Q: What does HSE06+D3(BJ) give for C4O6 (space group #14) (under 2 GPa)?
A: The calculated direct gap Eg,dir is 5.255 eV.